Simulation summary

At the HSE06 with r2SCAN's spin-orbit shift level, HfSeS on MoSi2N4 shows a theoretical energy gap of the bottom layer of 2.40 eV and a theoretical energy gap of the top layer of 1.41 eV.

At the r2SCAN+rVV10 with HSE06 band edges level, a MgAl₂S₄/MgAl₂Se₄ heterobilayer shows an electron barrier from the bottom layer into the top layer of 0.344 eV.

At the r2SCAN+rVV10 with HSE06 band edges level, Pbam Bi2Al4O9(100) on I-42d ZnSnAs2(110) shows a hole barrier from the film into the substrate of -2.48 eV and an electron barrier from the substrate into the film of 0.732 eV.

At the r2SCAN level, WAl (Pm3̄m) shows a theoretical E_g of 0.00 eV.